Formula & Symmetry & System & Method & Isotropic ¹⁷O hyperfine coupling a [MHz] & Axial ¹⁷O hyperfine coupling b (A∥ = a + 2b) [MHz] & Net spin on the atom (in its Voronoi cell) [electrons] \\
\hline
O$_{4}$SiZr & I4$_{1}$/amd & H in an interstitial position next to F on the O site, charge -1, spin 1/2, about C1 symmetry, nucleus: O with 1 Si at 1.61 Å and 2 Zr at 2.20 to 2.23 Å, 2.23 Å from the atom with the most spin & DD-PBE0 on HSE06 geometries & 3.59 & -1.86 & 0.036 \\